Simulation summary

With hybrid DFT (HSE06), we obtain for L21 ScNi2Al a density of states within about 0.2 eV of the Fermi energy of 0.425 states/eV per atom and a mean Fermi velocity ⟨vF⟩ of 6.729 10⁵ m/s.

Calculations on I substituting for Te in Al2Se2Te (I41md) (1 in 8) with SCAN yield a total spin moment per cell of 1 Bohr magnetons and a highest spin moment of any atom of 0.110 Bohr magnetons.

Calculations on Sr6AuN (C2/m) with hybrid DFT (HSE06) yield a density of states within about 0.4 eV of the Fermi energy of 0.619 states/eV per atom.

With hybrid DFT (HSE06), we obtain for a neutral F vacancy (site 2 of 2) in RbPd2F5 (Imma) (32-atom cell, from the pure elements) (remark: doubtful: it includes the strain energy of another functional's geometry) a formation energy of -0.29 eV.